Ba6Te3Se2S in C2/m by r2SCAN+rVV10 -> mean phonon frequency (Ba) 84 cm-1, mean phonon frequency (Te) 87 cm-1, mean phonon frequency (Se) 106 cm-1, mean phonon frequency (S) 156 cm-1
CsIn₅S₈ in C2/m, #12 by r2SCAN -> mean phonon frequency (Cs) 53 cm-1, mean phonon frequency (In) 113 cm-1, mean phonon frequency (S) 229 cm-1
La₂ScTaO₇ in Imma, #74 by r2SCAN -> mean phonon frequency (La) 128 cm-1, mean phonon frequency (Sc) 267 cm-1, mean phonon frequency (Ta) 171 cm-1, mean phonon frequency (O) 401 cm-1
dilithium metasilicate in Cmc2₁, #36 by r2SCAN -> mean phonon frequency (Li) 417 cm-1, mean phonon frequency (Si) 586 cm-1, mean phonon frequency (O) 504 cm-1
Cu₂GaF₆ in Pnnm, #58 by r2SCAN -> mean phonon frequency 251 cm-1, Debye temperature of the mean phonon frequency 481 K, widest phonon gap 52 cm-1, zero point energy 46.6 meV/atom, isochoric specific heat at 298 K 0.625 J/(g K)
TlHoS₂ in R3̄m, #166 by r2SCAN+rVV10 -> mean phonon frequency (Tl) 44 cm-1, mean phonon frequency (Ho) 107 cm-1, mean phonon frequency (S) 219 cm-1
Gd₂GeI₂ in P3̄m1, #164 by r2SCAN+rVV10 -> mean phonon frequency 104 cm-1, Debye temperature of the mean phonon frequency 200 K, widest phonon gap 0 cm-1, zero point energy 19.4 meV/atom, isochoric specific heat at 298 K 0.190 J/(g K)
CaAgInF₆ in P4₂nm, #102 by r2SCAN -> mean phonon frequency (Ag) 85 cm-1, mean phonon frequency (Ca) 230 cm-1, mean phonon frequency (In) 180 cm-1, mean phonon frequency (F) 259 cm-1